Within DFT-PBEsol, the (001) twin boundary in m-ZrO2 (remark: not checked against measurements; may depend on the cell's size) is found to have a GB energy of 0.442 J/m^2.
Within LAK on r2SCAN geometries, an O vacancy holding one H (charge 0; as H on metal; the missing O was bonded to 3 In and 1 Zn; nearest metals In at 1.8 Å, Zn at 2.2 Å, In at 2.5 Å, In at 2.7 Å and In at 2.8 Å) in InGaZnO4 in a low-density amorphous state at 5.53 g/cm³ (remark: not checked against measurements; a learned potential made the glass; it may ionize in a larger cell; this form is never the stable one in HSE06) is found to have a standard deviation of the full EPR spectrum due to In, Ga and H hyperfine splittings of 256.5 mT, an rms EPR linewidth ΔB_rms (whole pattern, In, Ga and H hyperfine structure, top-contributing nucleus left out) of 15.2 mT and a spin participation ratio (as a fraction of a cell of about 170 atoms) of 0.045.
Os on Cu's site at the 1/2⟨110⟩ edge dislocation in Cu (copper) in #225 (1/2⟨110⟩(111) slip system, dislocation line along ⟨112⟩, one defect every 8.7 Å along the dislocation) was studied in DFT-PBEsol, where its nearest-neighbor distance of Os in the bulk equals 2.55 angstrom and its q_Löwdin(Os), bulk equals -0.56 e.
Within DFT-r2SCAN, an In atom (bonded to 5 O; 2.96 Å from the defect) at an O vacancy holding one H (charge +1; as H on metal; the missing O was bonded to 3 In; nearest metals In at 2.1 Å, In at 2.2 Å, In at 2.4 Å, In at 3.1 Å and In at 3.2 Å) in amorphous InGaZnO_x (In/Ga/Zn molar ratio 4/2/3) (remark: such values missed their lab check, which had only other elements; a learned potential made the glass; the sign means little, as η is near 1) is found to have a ¹¹⁵In C_Q of -215 MHz and an EFG asymmetry parameter η of 0.92.
The reaction Ti* + 4 Hhfac(g) → Ti vacancy holding 4 H + Ti(hfac)4(g) at a top Ti atom (originally bonded to 5 O) on bare (110) surface of rutile TiO2 (simulation cell with a 1.15 nm² cross-section parallel to the surface) was studied in ωB97M-V//r2SCAN+rVV10 (remark: r2SCAN+rVV10 missed its lab check on which materials etch; sensitive to the slab's thickness), where its overall reaction energy, normalised to the number of atoms removed equals -1.77 eV.
A Zn atom (neighbours O at 1.97, 2.00, 2.01 and 2.05 Å; H at 1.78 Å; nearest metal Zn at 2.62 Å; 1.78 Å from the defect) at interstitial H (charge 0; as H on metal; nearest metals Zn at 1.8 Å, Zn at 1.8 Å, Zn at 2.0 Å, Zn at 2.6 Å and Ga at 2.8 Å) in amorphous oxide of Ga and Zn in the atomic ratio 1:2 was studied in DFT-r2SCAN (remark: a learned potential made the glass; the structure isn't a minimum in HSE06; the isotropic part lacks core polarization; this form is never the stable one in HSE06), where its isotropic HFCC of ⁶⁷Zn equals -44.6 MHz, its ⁶⁷Zn hyperfine coupling Axx (smallest-magnitude principal value) equals -35.1 MHz, its ⁶⁷Zn hyperfine coupling Ayy (intermediate-magnitude principal value) equals -38.3 MHz and its ⁶⁷Zn HFC tensor principal value of greatest magnitude equals -60.5 MHz.
Within r2SCAN on r2SCAN+rVV10 geometries, the adsorbed product of the step O-Hf(MeCp)2(OMe)* + H2O → O-Hf(MeCp)2(OH)* + MeOH (earlier: Hf(MeCp)2Me(OMe) binds at O-H and loses Me as CH4) on hydroxylated α-cristobalite SiO2(101) (single silanols, 4.9 OH/nm²) (coverage = 0.61/nm2) (remark: the product may have lower forms) is found to have a vacuum level with the adsorbate relative to that of the adsorbate-free surface of -0.95 eV.
Within HSE06 on r2SCAN geometries, an In atom (bonded to 5 O and 1 H; to 6 O without the defect; 2.08 Å from the defect) at an O vacancy holding one H (charge +1; as H on metal; the missing O was bonded to 1 In, 1 Ga and 1 Zn; nearest metals Ga at 1.7 Å, Zn at 2.1 Å, In at 2.1 Å, In at 3.6 Å and In at 3.8 Å) in amorphous In-Ga-Zn oxide (In:Ga:Zn = 2:1:1) (remark: such values missed their lab check, which had only other elements; a learned potential made the glass) is found to have a ¹¹⁵In C_Q of -268 MHz.
the gas-phase reaction Sn(Me-amd)2 → Sn(Me-amd) + Me-amd (Me-amd: N,N'-dimethylacetamidinato) was studied in CCSD(T)//PBE0-D3(BJ) (remark: not checked against measurements; the program warned about an electronic state), where its enthalpy of bond dissociation at 298 K equals 320.9 kJ/mol.
Within PBE0-D3(BJ), the gas-phase reaction In(tBu)3 → In(tBu)2 + tBu is found to have a reactant In-C distance to the leaving group of 2.217 angstrom, a summed Wiberg-Mayer bond order to the departing ligand of 0.76, a compliance-based force constant of the bond that breaks of 153 N/m, a QTAIM charge of the leaving ligand in the reactant of -0.39 e and an electronic dissociation energy with fragments kept at their geometries in the reactant of 238 kJ/mol.
Within optB88-vdW//r2SCAN+rVV10, the reaction Mo(CO)5* + H2 → Mo(CO)4(H2)* + CO on β-Si3N4(0001) with 6.0 OH and 6.0 NH per nm², carrying the product of Mo(CO)6 → Mo(CO)5* + CO (cell footprint 1.50 nm²) (remark: not checked against measurements; the ligand could probably leave far faster unaided; the slab has a lower form) is found to have an Ea from the adsorbed state of 1.24 eV and a TS energy relative to separated reactants of 1.12 eV.
Within harmonic transition-state theory on rev-vdW-DF2, the reaction H2* → 2 H* on Ru(0001) precovered with 1.3 cymene per nm² (1.59 nm² cell, cymene: p-cymene) (remark: this method missed its lab check on clean surfaces' barriers) is found to have a log10 of the reverse rate constant in s⁻¹ at 300 °C, per site at unit coverages of 6.6 and a common logarithm of the reaction probability per surface collision from the gas phase at 300 °C, layer blocking not included of 0.0.
Within r2SCAN+rVV10, the reaction AsH2* + H* → AsH* + H2(g) (elimination from an adsorbed fragment; the group's H leaves with the other site's H) at two neighbouring rebonded atoms at a step's foot (Si-AsH2 and Si-H) on otherwise hydrogen-covered silicon (001)-(2×1) surface with SB steps in the rebonded configuration (cell cross-section 4.73 nm² parallel to the surface) is found to have a change in activation barrier due to zero-point energy of -0.11 eV.
Within r2SCAN with semicore states, a Ga atom (bonded to 4 O at 1.84 to 1.87 Å) in amorphous InGaZnO_x (In/Ga/Zn molar ratio 1/3/6) (no defects, quench #4) (remark: such values missed their lab check; a learned potential made the glass) is found to have a ⁷¹Ga quadrupolar coupling constant C_Q of -10.2 MHz.
a near-interface N dangling bond back-bonded to three Ga for SiO2 on polar GaN faces (0.8 Å into the GaN from interface 2, the N face, (000-1), of GaN against SiO2, total charge 0, reaction: N• + H2 → N-H + H) was studied in DFT-r2SCAN (remark: one path at one site in one model; a higher saddle may be missing; not checked against measurements), where its relative energy of the transition state (zero: separated neutral dangling bond and H2 gas molecule) equals 0.60 eV.
Within HSE06 on r2SCAN geometries, an In atom (neighbours O at 2.09, 2.09, 2.15, 2.19 and 2.26 Å; nearest metal Zn at 2.96 Å; 4.9 Å from the defect) at an O vacancy (charge +1; the missing O was bonded to 2 In, 1 Ga and 1 Zn; nearest metals Ga at 1.8 Å, In at 2.2 Å, In at 2.6 Å, Zn at 2.7 Å and Ga at 3.7 Å) in amorphous InGaZnO_x (In/Ga/Zn molar ratio 3/1/2) (remark: not checked against measurements; a learned potential made the glass; it may ionize in a larger cell; this method's Ga and In couplings were 30 to 70% too small in two measured radicals; the isotropic part lacks core polarization; this form is never the stable one in HSE06) is found to have a Fermi contact term for ¹¹⁵In of 43.0 MHz, a ¹¹⁵In A-tensor principal value (smallest by absolute value) of 42.3 MHz, an intermediate-magnitude principal value of the ¹¹⁵In hyperfine tensor of 42.4 MHz and a largest-magnitude principal value of the ¹¹⁵In hyperfine tensor of 44.4 MHz.
Within LC-ωPBE-D3(BJ)/SMD//B3LYP-D4, the wet-etch step in which HCl in water breaks the Zr-O bond of the ZrO2 cluster model Zr(OH)2F-OZr(OH)3 (3 additional explicit water molecules, 1 M preassociated etchant, incoming ligand binds to the metal first) (remark: this method missed its lab check; includes the metal's uptake of water; the metal may hold too few waters; forms with a further bridge, which can be much lower, were left out) is found to have a Gibbs free energy of the reactant complex relative to the separated reactants at 25 °C of -95.0 kJ/mol, an activation free energy from the separated reactants to the first transition state (Zr–Cl bond formation) at 25 °C of -79.4 kJ/mol, a Gibbs free energy of the intermediate (bond intact, new non-water ligand on the metal) relative to the separated reactants at 25 °C of -122.9 kJ/mol, a G_rel(TS2) at 25 °C (Zr–O bond rupture, isolated reactants = 0) of -70.1 kJ/mol and a Gibbs free energy of the product complex relative to the separated reactants at 25 °C of -88.9 kJ/mol.
C15 Laves phase Pd2Ba in #227 (r²SCAN geometry) was studied in LAK + Boltzmann transport with a constant relaxation time (remark: the same calculation in r2SCAN missed its lab check on Hall coefficients for a constant mean free path; the mean Hall coefficient's sign depends on the scattering that is assumed), where its ordinary low-field Hall coefficient RH at 295 K (negative for electrons) equals 18.8 ×10⁻¹⁰ m³/C.
The reaction O-[C6H11]* + HfCl4 → O-HfCl3* + [C6H11]Cl at a full inhibitor layer of 3-hexyne (bound by hexyne + H* → C6H11*; 2.5 per nm²), less one molecule per cell, on amorphous HfO2 with 6.7×10¹⁴ OH/cm² (surface cell area 1.19 nm², p = 10 Pa) was studied in transition-state theory on optB88-vdW//r2SCAN+rVV10 (remark: not checked against measurements; one patch of a glass that a learned potential made; with estimated vibrations), where its log10 of the surface reaction rate constant relative to the adsorbed state, k in s⁻¹, T = 250 °C equals -2.9.
Within DFT-HSE06, the F_O–N_O pair in MgO (magnesium oxide) in #225 (charge-state-specific ground-state geometry) (remark: not checked against measurements) is found to have a relaxation volume in charge state 0 of 5.4 Å3, a min. slope of formation energy vs. (001) biaxial tensile strain across orientational variants of the defect, charge 0 of -79 meV/%, a maximum dE_f/dε over defect orientations for biaxial tensile strain in the (001) plane, charge state 0 of -70 meV/%, a strain derivative of the defect formation energy for uniaxial stress along [110] (tensile strain positive), charge state 0, minimum over defect orientations of -38 meV/% and a dE_f/dε for uniaxial stress ∥ [110] (ε > 0 in tension, q = 0, max. over orientations) of -32 meV/%.
An In atom (bonded to 6 O; 3.74 Å from the defect) at an O vacancy holding one H (charge -1; as H on metal; the missing O was bonded to 2 In, 1 Ga and 1 Zn; nearest metals Ga at 2.1 Å, In at 2.1 Å, Zn at 2.4 Å, In at 2.5 Å and In at 3.6 Å) in amorphous InGaZnO_x (In/Ga/Zn molar ratio 3/2/1) was studied in HSE06 on r2SCAN geometries (remark: such values missed their lab check, which had only other elements; a learned potential made the glass; metals trap two of the electrons, and in HSE06 such forms are almost never as stable as charge +1; includes a lasting rearrangement of the glass), where its ¹¹⁵In C_Q equals 147 MHz.
Within PBEsol on r2SCAN geometries, Fe on Al's site at the antiphase boundary on (112) in RuAl (ruthenium aluminide) in #221 (displacement vector 1/2[11-1], after lateral displacement from the ideal structure) (remark: not checked against measurements) is found to have a segregation energy at the site closest to the fault plane (negative = bound) of -0.295 eV.
The recoil ejection of GeH2 from the surface of dimerized Si0.5Ge0.5(100) (2×1) precovered with one H per dimer atom and loaded with an additional 1.6 HCl per nm² (kick along the outward normal to the group GeH2 as a whole, which has 1 Ge-Ge and 1 Ge-Si bonds to the surface and whose Ge lies 1.82 Å below the highest atom, 1.22 nm² cell at 0 K) was studied in r2SCAN molecular dynamics (remark: not checked against measurements), where its threshold energy for recoil ejection equals 5.63 eV and its Eth(recoil)/E_removal(frozen atoms) equals 1.29.
The reaction Hf(MeCp)2Me(OMe) → C14H19HfO* + H* (by C-H scission; Hf(MeCp)2Me(OMe) = methoxo(methyl)bis(methylcyclopentadienyl)hafnium) at a full inhibitor layer of 3-hexyne (bound by hexyne → C6H9* + ½ H2; 3.4 per nm²) on bare (110) face of tungsten (surface cell area 1.48 nm², p = 10 Pa) was studied in transition-state theory on optB88-vdW//r2SCAN+rVV10 (remark: not checked against measurements; with estimated vibrations), where its kB T² d ln k/dT for the reaction from the adsorbed state at 250 °C equals 1.79 eV, its log10 of the surface reaction rate constant relative to the adsorbed state, k in s⁻¹, T = 250 °C equals -6.5 and its log10 of the reaction probability per surface collision at 250 °C equals -17.5.
(Mg, Hf)-codoped w-AlN with Mg on 8.33% and Hf on 8.33% of cation sites ((0001) film, +1% biaxial strain, one Al40Mg4Hf4N48 SQS) was studied in r2SCAN+rVV10 (remark: not checked against measurements), where its static k value perpendicular to the c-axis at fixed strain equals 8.47 and its clamped static relative permittivity along the c axis equals 11.12.
Within ωB97M-V//ωB97X-D3(BJ), the gas-phase dissociation CNMe⁺ → NMe + C⁺ (parent molecule: methyl isocyanide) (remark: not checked against measurements) is found to have a fragmentation energy at 0 K of 8.66 eV.
Zn_i in alpha-molybdenum ditelluride was studied in DD-RSH-CAM, where its shortest Zn–Te bond length, q = +2 equals 2.76 angstrom, its shortest Zn–Te bond length, q = +1 equals 2.78 angstrom and its shortest Zn–Te bond length, q = 0 equals 2.79 angstrom.
Within binary-encounter-Bethe (BEB) theory on Hartree-Fock orbitals with an ωB97M-V threshold, gaseous AlCl3 (name: aluminium trichloride) (remark: not checked against measurements) is found to have a total ionisation cross section σ_ion for 12 eV electrons of 0.0108 Å², a total ionisation cross section σ_ion for 15 eV electrons of 0.960 Å², a total ionisation cross section σ_ion for 20 eV electrons of 3.94 Å², a total ionisation cross section σ_ion for 30 eV electrons of 7.78 Å², a total ionisation cross section σ_ion for 50 eV electrons of 10.8 Å² and a total ionisation cross section σ_ion for 70 eV electrons of 11.3 Å².
adsorbed P atom on Si-terminated t-WSi2(112) was studied in r2SCAN+rVV10//rev-vdW-DF2 (remark: the same calculation in rev-vdW-DF2 missed its lab check; the surface itself rearranges), where its formation energy relative to PH3(g) and H2(g) equals -1.19 eV.
Within r2SCAN+rVV10, a shorted capacitor of tetragonal (P4mm) PbZr0.5Ti0.5O3 (001) between SrO-ended SrNbO3(001) electrodes (17 cation planes thick, ending in (Zr,Ti)O2, ordered alloy, cubic perovskite SrNbO3 strained to fit the film, abrupt single-domain model, at the interface that the polarization points toward) (remark: not checked against measurements) is found to have an areal density of O(film)–Sr(electrode) contacts of 25.2 per nm², a minimum distance between O in the film and Sr in the electrode of 2.85 angstrom, an average O(film)–Sr(electrode) bond length of 2.85 angstrom, an areal density of Ti(film)–Sr(electrode) contacts of 12.6 per nm², a minimum distance between Ti in the film and Sr in the electrode of 3.43 angstrom and an average Ti(film)–Sr(electrode) bond length of 3.43 angstrom.
Pt3Sb in #139 (r²SCAN geometry) was studied in DFT-PBEsol, where its Fermi velocity averaged over the Fermi surface equals 4.39 ×10⁵ m/s.
Within r2SCAN with HSE06 band edges, Si on O's site in B-Nb2O5 in C2/c (on the 8f site with 2 Nb neighbours at a mean 1.94 Å) (remark: a charge may not be stable; an unsure finite-size correction; the host's gap is unsure) is found to have a (+4/+6) charge transition level above the VBM of 3.56 eV and a (+4/+6) charge transition level below the CBM of 0.50 eV.